Calculated properties

According to HSE06, Co<sub>3</sub>Si (Cmcm, no. 63) has a DOS near E<sub>F</sub> (about ±0.2 eV) of 0.382 states/eV per atom, a spin polarization P close to the Fermi level of -25.59 % and a highest spin magnetic moment among all atomic sites of 2.080 μB.
At the PBEsol level, TiCu<sub>2</sub>Li<sub>2</sub>S<sub>4</sub> (I-42m, no. 121) shows a heat of formation of -1.04 eV per atom.
According to HISS, MgPtPd4 (Cmmm) has a DOS near E<sub>F</sub> (about ±0.2 eV) of 0.620 states/eV per atom.
According to r²SCAN+D3(BJ), O substituting for S (5-fold site) in Sc3S4 (P-1) (1 in 16) (remark: doubtful: it includes the strain energy of another functional's geometry) has a substitution energy E<sub>sub</sub> of -1.07 eV.